Simulation summary

At the B3LYP-D4/C-PCM with no outer waters level, aqueous [Co(OH)2(H2O)4] (octahedral, quartet) shows a bond length from Co to hydroxide of 1.964 Å, a shortest bond length from Co to water of 2.294 Å and a longest bond length from Co to water of 2.299 Å.